DFT-PBE gives MnFe₃ [No. 10] a D(E) averaged from about 0.2 eV below to about 0.2 eV above EF of 1.022 states/eV per atom, a Fermi-surface average of vF of 2.629 10⁵ m/s, a spin polarization ratio near the Fermi energy of 46.86 % and a maximum atom-resolved spin moment of 2.226 Bohr magnetons.

PBE+D3(BJ) gives TiReS₃Se [No. 156] (pressure: 3 GPa) a D(E) averaged from about 0.2 eV below to about 0.2 eV above EF of 0.700 states/eV per atom.

DFT-PBEsol predicts that CeScSi-type GdTiGe has a D(E) averaged from about 0.2 eV below to about 0.2 eV above EF of 0.880 states/eV per atom, a spin polarization ratio near the Fermi energy of -8.27 % and a maximum atom-resolved spin moment of 7.025 Bohr magnetons.

WC gives MoReSe₄ [No. 187] a D(E) averaged from about 0.2 eV below to about 0.2 eV above EF of 0.550 states/eV per atom.

DFT-PBE gives Fe₅Pt₃Ni₂ [No. 123] (pressure: 10 GPa) a D(E) averaged from about 0.2 eV below to about 0.2 eV above EF of 0.663 states/eV per atom, a spin polarization ratio near the Fermi energy of -37.92 % and a maximum atom-resolved spin moment of 2.682 Bohr magnetons.

RPBE predicts that Li₂AgSn [No. 225] has a D(E) averaged from about 0.2 eV below to about 0.2 eV above EF of 0.314 states/eV per atom and a Fermi-surface average of vF of 10.11 10⁵ m/s.

DFT-PBE predicts that MnNbO₂S₂ [No. 6] (pressure: 8 GPa) has a D(E) averaged from about 0.2 eV below to about 0.2 eV above EF of 0.483 states/eV per atom, a spin polarization ratio near the Fermi energy of -4.27 % and a maximum atom-resolved spin moment of 2.766 Bohr magnetons.

LDA+SOC predicts that Pt2Si [I4/mmm] has a D(E) averaged from about 0.2 eV below to about 0.2 eV above EF of 0.256 states/eV per atom and a Fermi-surface average of vF of 9.610 10⁵ m/s.

DFT-PBEsol predicts that WC-type NbN (under biaxial strain of -4.5% in the (0001) plane) has a D(E) averaged from about 0.2 eV below to about 0.2 eV above EF of 0.095 states/eV per atom, a ΔE vs. the undeformed cell of 115.7 meV per atom and a mean in-plane stress (negative in compression) of -41.20 GPa.

WC gives B1 HfN a D(E) averaged from about 0.2 eV below to about 0.2 eV above EF of 0.304 states/eV per atom and a Fermi-surface average of vF of 10.88 10⁵ m/s.

DFT (LDA) predicts that Sc2ZrAs2S2 [Pmmm] (+3% biaxial strain in the (010) plane) has a D(E) averaged from about 0.2 eV below to about 0.2 eV above EF of 0.408 states/eV per atom, a ΔE vs. the undeformed cell of 28.13 meV per atom and a mean in-plane stress (negative in compression) of 6.792 GPa.

DFT (LDA) predicts that TiCrC₂ [No. 166] has a D(E) averaged from about 0.2 eV below to about 0.2 eV above EF of 0.486 states/eV per atom and a Fermi-surface average of vF of 2.864 10⁵ m/s.

PW91 gives AgCu3In2 [Amm2] (-1.2% biaxial strain in the (001) plane) a D(E) averaged from about 0.2 eV below to about 0.2 eV above EF of 0.241 states/eV per atom.

DFT-PBEsol predicts that fcc Fe (remark: not the ground state) has a D(E) averaged from about 0.2 eV below to about 0.2 eV above EF of 1.636 states/eV per atom, a Fermi-surface average of vF of 3.776 10⁵ m/s, a spin polarization ratio near the Fermi energy of -8.20 % and a maximum atom-resolved spin moment of 0.397 Bohr magnetons. Experiment gives it an ordered moment of 0.7 μB (γ (fcc), for Fe, approximate, metastable γ-Fe at low temperature).

LDA (VWN) predicts that NiMo [No. 123] has a D(E) averaged from about 0.2 eV below to about 0.2 eV above EF of 1.042 states/eV per atom, a Fermi-surface average of vF of 4.018 10⁵ m/s, a direction-averaged Drude plasma frequency of 7.041 eV, a basal-plane Drude plasma energy ħω_p of 7.515 eV, an intraband plasma energy for polarisation parallel to the c axis of 5.981 eV and an orientationally averaged ρλ figure of merit of 5.266 10⁻¹⁶ Ω m².

TPSS predicts that LaAl2Pb2 [P-3m1] (remark: doubtful) has a D(E) averaged from about 0.2 eV below to about 0.2 eV above EF of 0.514 states/eV per atom.